Computed values

the reaction Ru(C2H4)* → Ru* + C2H4* on Ru(10-15) was studied in harmonic transition-state theory on rev-vdW-DF2 (remark: this method missed its lab check on barriers; no saddle was found on the path), where its log10 of the forward rate constant in s⁻¹ (200 °C) equals 10.9, its log10 of the forward rate constant in s⁻¹ (300 °C) equals 11.4, its log10 of the forward rate constant in s⁻¹ (400 °C) equals 11.7 and its log10 of the backward rate constant in s⁻¹ (300 °C, per site at unit coverages) equals 11.0. Mo(C2H5)F2(a) → MoF2(a) + C2H5(a) on the molybdenum (110) surface was studied in harmonic transition-state theory on r²SCAN+rVV10//rev-vdW-DF2 (remark: the same calculation in rev-vdW-DF2 missed its lab check on barriers), where its log10 of the forward rate constant in s⁻¹ (200 °C) equals 9.1, its log10 of the forward rate constant in s⁻¹ (300 °C) equals 9.7, its log10 of the forward rate constant in s⁻¹ (400 °C) equals 10.1 and its log10 of the backward rate constant in s⁻¹ (300 °C, per site at unit coverages) equals 3.6.